Calculated properties

According to SevenNet-0 (machine-learned potential), Si4CGe3 [Amm2] (at 9 GPa) (remark: doubtful: it relaxed to a cell whose proportions differ from the given one's by over 8%) has a volume of 17 A^3/atom.

At the HSE06 level, SrCo₂Al₉ [P6/mmm] shows an average DOS within approximately ±0.4 eV of the Fermi level of 0.127 states/eV per atom.

At the HSE06 level, Ce₄Mn₄SiGe₃ [I4mm] (at a pressure of 20 GPa) shows a volume of 16 A^3/atom.

According to HSE06+D3, Hf₂ZrS₃Se₃ [P3m1] has a unit-cell edge length a of 3.690 Å, a cell parameter along the c axis of 18.56 Å, a density of 5.930 g/cc, an average nearest-neighbor distance of 2.597 Å, a minimum first-shell distance around Hf of 2.549 Å and a longest Hf bond length in the first coordination shell of 2.650 Å.